First-principles data

r2SCAN meta-GGA predicts that an In2CuAgS4(102) slab [I-4] (S termination above AgCuIn2S3, from the bulk band edges) has an electron affinity χ of 4.99 eV.
r2SCAN meta-GGA predicts that a La3SrO4Se3(013) slab [Amm2] (2 O termination above 2 Se) has a work function φ of 4.51 eV.
HSE06 hybrid DFT predicts that a ZrCu2F8(001) slab [I222] (2 F termination above Cu and 2 F, from the bulk band edges) has an electron affinity χ of 4.33 eV.
HSE06 hybrid DFT gives the (Ga(Si) + Sb(Si)) complex in zincblende Si0.5Ge0.5 (long-range-ordered alloy) an E_b (positive means attraction) for Fermi level at the valence band maximum of 0.29 eV, an E_b (positive means attraction) for Fermi level in the middle of the gap of 0.29 eV, an E_b (positive means attraction) for Fermi level at the conduction band minimum of 0.29 eV and an E_b (positive means attraction) for neutral pair from neutral constituents of 1.38 eV.
r²SCAN+rVV10 gives Hf2AsTe2 [R-3m] a distance between the nearest hafnium and arsenic atoms of 2.70 Å and a distance between the nearest hafnium and tellurium atoms of 2.87 Å.
r²SCAN+rVV10 with HSE06 band edges gives the point defect V(I) in Re6Se7I4 [R3c] (6a site at (0, 0, 0.14)) (remark: further charges may be stable) an acceptor ionization energy (0/-) of 1.07 eV and an E_c − ε(0/-) of 1.42 eV.
HSE06 hybrid DFT predicts that the (10-10) surface of Mg2Mo3O8 [P63mc] (ending in 2 O over Mg2O2, from the bulk band edges) has an ionisation energy of 6.85 eV.
r²SCAN with HSE06 band edges predicts that the point defect O(F) in GaMgF5 [C222_1] (4a site at (0.66, 0, 0)) has a number of unpaired electrons (q = +1) of 2, a number of unpaired electrons (q = 0) of 1 and a number of unpaired electrons (q = -1) of 0.00.
r2SCAN meta-GGA gives Te at infinite dilution in γ-AlTi [P4/mmm] (remark: it replaces Al; with a chemical potential of -0.74 eV for the replaced atom) a solution energy E_sol (elemental solute reference) of -0.17 eV.
HSE06 hybrid DFT gives a triclinic CaGe2O5(110) slab (2 O termination above O, from the bulk band edges) an electron affinity χ of 3.40 eV.
r2SCAN meta-GGA gives an AlBa2SbO6(311) slab [Fm-3m] (a half layer of Sb termination above BaO3) a surface energy of 1.09 J m-2.
r2SCAN meta-GGA gives a Mg23Sr6(110) slab [Fm-3m] (2 Mg termination above 2 Sr) a work function φ of 3.23 eV.